PET-OMat-S+D3(BJ) (machine-learned potential) run on Be2 Br3 Cl1 (Cm) finished: formation energy = -1.3 eV per atom
PBEsol run on Si4 Ti2 V1 Zr1 (Pmmm) finished: formation energy = -0.5 eV per atom
PET-OMat-S (machine-learned potential) run on Ta4MoWCo2 (P4/nmm), 2 + 2 superlattice finished: shear modulus (Hill average) = 87.26 GPa, Young's modulus (Hill average) = 229.0 GPa
revPBE+D3(BJ) run on In1 S1, 2D slab, bilayer, 180° twist, S on top of S finished: ionization potential = 6.1 eV